Simulation summary

r²SCAN predicts that Rh2Co2Zr7 in Imm2, No. 44 has a mean atoms-in-molecules (AIM) charge on Zr of 1.10 e, a mean atoms-in-molecules (AIM) charge on Co of -1.97 e and a mean atoms-in-molecules (AIM) charge on Rh of -1.88 e.
r2SCAN+rVV10 gives C16H15NO2S in P-1, No. 2 a mean atoms-in-molecules (AIM) charge on C of 0.15 e, a mean atoms-in-molecules (AIM) charge on H of 0.03 e, a mean atoms-in-molecules (AIM) charge on O of -1.16 e, a mean atoms-in-molecules (AIM) charge on N of -1.33 e and a mean atoms-in-molecules (AIM) charge on S of 0.78 e.